First-principles data

PdNb2S4TeSe in Cm / r2SCAN (remark: doubtful: it includes the strain energy of another functional's geometry) / heat of formation -0.9 eV per atom
monoclinic Ba2SrTl3S3Cl3 in Cm / optPBE-vdW / calculated band gap 2.7 eV
tetragonal LiNaMoO4 in I-4 / PBEsol (remark: doubtful) / mh* (harmonic average over directions) 6.950 m_0
TiCuZn in P4mm, on the lattice of TiRhZn / PBEsol / magnetization M 0.1 Bohr magnetons per atom
YAuOSe in P4/nmm / r2SCAN / heat of formation -2.0 eV per atom
SrIr2O6 in P-31m / MS-B86bl / heat of formation -1.1 eV per atom
orthorhombic MgInAl in Imma / HSE06 (remark: doubtful) / density of electronic states g(E) within roughly 0.2 eV on either side of the Fermi level 0.384 states/eV per atom
hexagonal NaSrCO3F in P-6m2 / PBEsol / volume 15 Å³ per atom
rhombohedral NaBaCaAgBr6 in R3 / PET-OMat-S (machine-learned potential) / elastic tensor component C44 6.05 GPa / highest zone-center phonon frequency of the computed cell 174.9 cm-1 / Hill-averaged Poisson ratio 0.368 / longitudinal sound velocity vl (polycrystalline) 2.686 km s⁻¹ / aggregate shear-wave velocity VS 1.227 km s⁻¹ / θD^el 127.0 K
orthorhombic Cs2Y2MgZnSe6 in Amm2 / optB88-vdW (remark: doubtful: it includes the strain energy of another functional's geometry) / mixing energy relative to CsYZnSe3 and CsYMgSe3 in the Cmcm structure 0.364 meV atom⁻¹
tetragonal SrMgHfPt2 in I-4m2 / HSE12s (remark: without LO-TO splitting) / maximum zone-center phonon frequency (no LO-TO splitting) 295 cm-1
trigonal Li2H6PtO6 in P-3, under biaxial strain of -2.25% in the (0001) plane / QSGW / calculated band gap 6.5 eV
cubic Cs2KMoCl6 in Fm-3m / PBEsol+SOC / maximum local spin moment 2.400 μB / largest absolute orbital contribution to an atom's magnetic moment 0.063 μB
Y3SiC in Pm-3m / MACE-MPA-0 (machine-learned potential) / Voigt–Reuss–Hill shear modulus 58.30 GPa / polycrystalline Young's modulus (Hill) 144.3 GPa / elastic tensor component C11 182.9 GPa / elastic tensor component C12 46.05 GPa / elastic tensor component C44 52.37 GPa / Hill-averaged Poisson ratio 0.238
SrAgAsO4 in Cmcm / r2SCAN / calculated band gap 1.9 eV
tetragonal MgZn2O3 in I4/mmm, under biaxial strain of +0.75% in the (001) plane / r2SCAN-L / volume 10 Å³ per atom
tetragonal Ta4Nb2MoW5 in I4mm / LDA (remark: doubtful: it includes the strain energy of another functional's geometry) / heat of formation -0.1 eV per atom
Na4SrP2 in R-3m / PBEsol / mh* (harmonic average over directions) 0.648 m_0 / Voigt–Reuss–Hill shear modulus 18.60 GPa / polycrystalline Young's modulus (Hill) 46.76 GPa / elastic tensor component C11 64.10 GPa / elastic tensor component C12 27.12 GPa
cubic InMgF3 in Pm-3m / PBEsol / elastic tensor component C44 38.82 GPa / Hill-averaged Poisson ratio 0.294 / longitudinal sound velocity vl (polycrystalline) 5.067 km s⁻¹ / aggregate shear-wave velocity VS 2.736 km s⁻¹ / θD^el 382.6 K
monoclinic AlB5P5As in Pm / r2SCAN (remark: without LO-TO splitting) / maximum zone-center phonon frequency (no LO-TO splitting) 764 cm-1
monoclinic MgZnSeTe in Cc / r2SCAN / mh* (harmonic average over directions) 0.437 m_0 / Voigt–Reuss–Hill shear modulus 20.14 GPa / polycrystalline Young's modulus (Hill) 53.17 GPa / Hill-averaged Poisson ratio 0.320 / longitudinal sound velocity vl (polycrystalline) 4.135 km s⁻¹
LaNi3Zn2 in Cmmm / MACE-MPA-0 (machine-learned potential) / volume 16 Å³ per atom
SrAu2O2 in I41/amd / HSE06 / calculated band gap 2.3 eV
In2AlNAs2 in I-4m2, +1% biaxial strain in the (001) plane / r2SCAN+rVV10 / calculated band gap 0.0 eV